First-principles data

At the r2SCAN meta-GGA level, YNi₂Sn (#51) shows a ρλ product along the least favorable axis of 22.2 ×10⁻¹⁶ Ω m².
According to r2SCAN meta-GGA, TiCu2Si2 (I4/mmm) has a shear modulus of elasticity of 57.9 GPa, a Young's modulus of elasticity of 154 GPa, a ν of 0.33, a mass per unit volume of 5.71 g/cm^3, a modulus of hydrostatic compression of 150 GPa and a universal anisotropy index A^U of 0.34.